Simulation summary

| Crystal | Space group | Case | Functional | Result |
|---|---|---|---|---|
| SrGeP2O8 | C2/m, monoclinic | +2.4% isotropic strain within the (001) plane | LDA | calculated smallest direct gap 4.210 eV |
| C3H7NO2 | P-1 | - | HSE06+BSE | binding energy of the lowest direct exciton 3.415 eV; energy of the lowest bright exciton 5.547 eV; refractive index at 589 nm with excitons 1.594 |
| Na3GaI4 | I4/mmm | +3% uniaxial strain along [110], other dimensions held | HSE06 | calculated smallest direct gap 2.844 eV; energy relative to the unstrained cell 2.456 meV/atom; uniaxial stress, positive in tension 0.730 GPa |
| InGa2Al3P6 | R3, rhombohedral | - | GFN1-xTB (tight binding) | lowest optical phonon at the zone centre (negative if imaginary) 71.86 cm⁻¹ |
| ordered HgSe0.75S0.25 | Cm, monoclinic | - | PET-MAD-S 1.6+D3(BJ) (machine-learned potential) | energy of formation -0.25 eV per atom |
| C3H12AlN | R3m, rhombohedral | - | MVS | mean electron mass 1.54 electron masses |
| CdSnZn2Te4 | Fmm2, orthorhombic | - | PBEsol | calculated band gap 0.40 eV |
| ZrRuFeSi | F-43m | - | r²SCAN | elastic constant C44 98.80 GPa; Poisson's ratio (Hill average) 0.287; longitudinal speed of sound in a polycrystal 6.726 km/s; transverse speed of sound in a polycrystal 3.677 km/s; elastic Debye temperature 507.9 K |